An N atom (in C4H12InN2; bonded to 2 C and In) of the adsorbed product of the step O-H* + In(NMe2)3 → O-In(NMe2)2* + HNMe2 on hydroxyl-covered wurtzite-type ZnO(0001) bearing 5.6 bridge-bonded OH groups per square nanometer (coverage 0.92 per nm²) was studied in r2SCAN ΔSCF on r2SCAN+rVV10 geometries (remark: its lab check passed, but had no case like this; the slab has an unscreened polarization field; the slab's own field lowers the top's lines by roughly 0.2 eV against the substrate's; the product may have lower forms), where its core-level N 1s binding energy (from the vacuum level of the adsorbate-free surface, calibrated to one measured line) equals 400.45 eV.
Within finite-field PBEsol, those unreacted Si-H bonds that were held in place (14 per cell) around the step H* + H* → H2(g) (with one atom from each of two neighbouring top atoms that aren't dimerised (SiH-H and GeH-H); each site atom also has an outer H) on H-covered Si(001)-2×1 (2.4 nm² cell) (remark: not checked against measurements; the product may have lower forms; each bond is taken as a local mode) is found to have a summed infrared intensity of their stretches (after the step, field normal to the surface) of 186 km/mol.
the short-circuited W(110)/Pca2_1-ZrO2(001)/W(110) heterostructure (8 cation planes thick, bcc W strained to fit the film, abrupt single-domain model, polarization counted from cubic fluorite, with 1/2 H added for each outermost cation at its top interface, polarized away from the top interface) was studied in r2SCAN+rVV10 (remark: not checked against measurements), where its shift of the top interface's electron barrier from the stoichiometric interface's equals -0.03 eV.
Within DD-r2SCAN + one-dimensional multiphonon theory with HSE06 coupling, a defect pair of a vacancy on the gallium sublattice and a substitutional zirconium impurity at the gallium site in monoclinic Ga2O3 (on the Ga site with 4 O neighbours at a mean 1.84 Å and the Ga site with 4 O neighbours at a mean 1.84 Å, net spin 1 μB at charge +1 and 2 μB at charge 0, in a metastable form at charge +1) (remark: it has rearranged away from the named sites; one charge is never the lowest (negative U); may be a broken-symmetry spin state; the host also self-traps holes; its two charges lie on unlike sites; from an extrapolated curve; near or past the s-wave limit, so it only shows fast capture; such values missed their lab check badly, and real capture can be far faster) is found to have a direct multiphonon capture cross-section at 300 K (hole capture at charge 0) of 2e-14 cm².